Calculated properties

At the HSE06 level, GaO (gallium monoxide) in Imm2, orthorhombic shows an atomic volume of 15 Å^3/atom.

At the r2SCAN+D4 level, HfSeS in P3m1, trigonal shows a vacuum level offset ΔE_vac between the two sides of an isolated layer of 0.06 eV.

At the r2SCAN level, Ga2SnTe in I-42d, tetragonal shows a heat of formation of -0.2 eV per atom.

According to r2SCAN+rVV10, LaLuTe6 in Amm2 has a mass density of 7.30 g/cm^3, an E_compound − E_competing phases of 28 meV per atom, a cohesive energy of 4.06 eV per atom and a Fermi-level density of states of 0.20 per eV per atom.

According to r2SCAN, the (101) facet of NiRu in P4/mmm, tetragonal (spin-unpolarized) has an E_vac − EF of 5.1 eV.

At the r2SCAN level, the (011) surface of Y3WO7 in C2221 shows a surface formation energy of 0.9 J/m^2.

At the r2SCAN level, a neutral missing N atom (v_{N}) in AcGaN in P4/nmm, tetragonal shows a change in net spin moment caused by a single vacancy of 0.00 μB.

According to r2SCAN, Cd3BeSe4 in I-42m has an atomic volume of 25 Å^3/atom.

At the r2SCAN+rVV10 level, PbW17Se36 in P-6m2, hexagonal shows a mass density of 9.00 g/cm^3, an E_compound − E_competing phases of 85 meV per atom and a cohesive energy of 5.02 eV per atom.

At the r2SCAN level, the (001) facet of HfZr2N4 in Cmcm, orthorhombic (remark: may be polar) shows a surface formation energy of 1.7 J/m^2.

According to HSE06, KCuHfTe3 in Cmcm, orthorhombic has a calculated direct gap Eg^dir of 0.31 eV and a calculated energy gap including spin-orbit interaction of 0.12 eV.

At the r2SCAN level, the (10-10) facet of Sc2Si3O9 in P63/mcm, hexagonal shows an E_ads(H2O) of -0.92 eV.

At the r2SCAN+rVV10 level, Li2ZrN2 (lithium zirconium nitride) in P-3m1, trigonal shows an atomic volume of 10 Å^3/atom.

According to r2SCAN, an interstitial Be atom (Be_{i}) in TaW3 in Immm, orthorhombic has a binding energy of a single interstitial Be atom of -3.87 eV, a partial atomic volume of a single added Be atom of 11.9 Å^3 and a ΔM_tot of the cell on adding one Be atom of 0.00 μB.

According to r2SCAN+U, the (01-12) facet of Ba2MnTiO6 in R-3m, rhombohedral (on: cation) (remark: with the H2O split) has an E_ads (H2O, metal/metalloid ion site) of -1.64 eV and an adsorption energy difference (H2O minus NH3) at a metal or metalloid cation site of -0.57 eV.

According to r2SCAN, the (111) surface of PdGe32Si31 in P-43m has a surface formation energy of 1.4 J/m^2.

At the r2SCAN+rVV10 level, Ba2Sn in Pnma, orthorhombic shows a calculated bandgap of 0.2 eV.

At the r2SCAN level, the (10-11) surface of Zr2InN in P63/mmc shows an E_vac − EF of 3.8 eV.

At the r2SCAN+rVV10 level, Gd3As2Te in P-3m1 shows a shear modulus of 49 GPa and a Young's modulus of 121 GPa.

At the r2SCAN level, Ti9C4O2 in P-3c1, trigonal (remark: the magnetic order is undecided) shows a net magnetization of 0.1 μ_B/atom.

At the r2SCAN level, UGe2 (uranium digermanide) in Cmmm, orthorhombic shows a mass density of 9.99 g/cm^3, an E_compound − E_competing phases of -35 meV per atom, a cohesive energy of 4.81 eV per atom and a Fermi-level density of states of 0.54 per eV per atom.

According to r2SCAN, V4Ga2N in I41/amd, tetragonal has a shear modulus of 90 GPa and a Young's modulus of 227 GPa.

According to r2SCAN, the (0001) facet of MS2-lithium monoboride has an E_vac − EF of 2.2 eV.

According to r2SCAN, the (10-11) surface of Ca7GeRu16O48 in P31m has a surface formation energy of 0.9 J/m^2.

According to HSE06, Ba2Nd2Fe4O11 in Cmmm, orthorhombic (remark: 4f levels left out) has a calculated bandgap of 3.4 eV.

According to QSGW, MgZn3Se4 in I-42m has a calculated bandgap of 3.7 eV.

At the MS2 level, interstitial B in Mg17GaAl11 in Cm shows a binding energy of a single interstitial B atom of -1.05 eV, a partial atomic volume of a single added B atom of 2.6 Å^3 and a ΔM_tot of the cell on adding one B atom of 0.00 μB.

At the HSE06, as a correction to r2SCAN level, the (110) facet of thortveitite-type cadmium pyrovanadate shows an electron affinity (EA) from the HSE06 hybrid functional of 4.02 eV and an IP_HSE06 of 8.12 eV.

According to r2SCAN+rVV10, K2SnSe3 in P-1, triclinic has a calculated bandgap of 2.1 eV.

At the r2SCAN level, the (001) facet of ThHf2N4 in Pnma, orthorhombic shows a surface formation energy of 1.4 J/m^2.

At the r2SCAN+rVV10 level, BaSrTa2O7 in Immm shows a mass density of 7.39 g/cm^3, an E_compound − E_competing phases of -8 meV per atom and a cohesive energy of 7.09 eV per atom.

At the r2SCAN level, the (001) facet of BaSnO2 in C2/c, monoclinic shows a surface formation energy of 0.2 J/m^2.